First-principles data

Formula & Space group & Theory & Average volume per atom [Å³ per atom] \\
\hline
ThI2Cl2 & I2_12_12_1 & GGA-PBE & 56.6 \\